Computed values

niobium telluride Nb3Te4 (P6_3/m, hexagonal), (11-20) facet | r2SCAN+rVV10 | specific surface energy: 0.80 J m⁻²